Calculated properties

## (101) face of alpha-cristobalite SiO₂ carrying 4.9 hydroxyls per square nanometre as single silanols, O atom (in C9H17HfN2O3; bonded to O and C; accepting an H bond from O) of the adsorbed product of the step O-Hf(C5H5)(NMe2)2* + O3 → O-Hf(C5H5)(NMe2)(NMeCH2-OOOH)* (earlier: HfCp(NMe2)3 binds at O-H and loses NMe2 as HNMe2), θ = 0.61 nm⁻²
r2SCAN ΔSCF on r2SCAN+rVV10 geometries results
remark: its lab check passed, but had no case like this; the product may have lower forms
initial-state O 1s chemical shift referenced to the substrate signal: 1.97 eV